DFT results

| Crystal | Case | Theory | Remark | Result |
|---|---|---|---|---|
| HfCl4 adsorbed on Si(100)-(2×1), with one F on each dimer atom | coverage 0.85 per nm², intact | RPA@PBEsol//r²SCAN+rVV10 | not checked against measurements; at best metastable, as a reacted form is lower in r2SCAN+rVV10 | adsorption energy, negative when adsorption is favourable -0.44 eV |
| N₂O adsorbed on the hydroxylated (1̄11) surface of monoclinic HfO₂ carrying 2.3 terminal OH, 2.3 bridging OH and 2.3 H₂O per nm² | adsorbed without dissociation, 0.76/nm² | rev-vdW-DF2//r²SCAN+rVV10 | not checked against measurements | adsorption energy, negative when adsorption is favourable -0.38 eV |
| Al/Ir-terminated IrAl(110) with adsorbed AlHI₂ | - | r²SCAN+rVV10//rev-vdW-DF2 | the same calculation in rev-vdW-DF2 missed its lab check; a bond is so stretched that an adsorbate may be little more than its pieces; some starts fell apart, so it may be short-lived | surface binding energy of the adsorbate, E_b (negative if bound) -3.69 eV; reaction energy of formation from solid aluminum, gaseous HI and gaseous H₂ -5.14 eV |
| GaEt3 adsorbed on fluorinated α-Al2O3(0001), with 15.3 bridging F per nm² | coverage 0.73 per nm², intact | HSE06-D3//r²SCAN+rVV10 | not checked against measurements | adsorption energy, negative when adsorption is favourable -0.70 eV |